DFT results

HSE06 predicts that ZnCd5O6 (P31m, #157) has an energy of mixing from ZnO and CdO in the P63mc structure of 7.934 meV/atom.

HSE06 predicts that Zn2CdO3 (Cmc2_1, #36) has an energy of mixing from ZnO and CdO in the P63mc structure of 2.487 meV/atom.

PBEsol+D3 gives ZnCd2O3 (Cmc21) (remark: doubtful: it includes the strain energy of another functional's geometry) an energy of mixing from ZnO and CdO in the P63mc structure of 0.132 meV/atom.